Calculated properties

DFT (PBEsol) gives C2N2NbV3 in #25 (on the lattice of NbW3C2N2) an electronic DOS in a window of about ±0.2 eV centered on the Fermi energy of 0.840 states/eV per atom.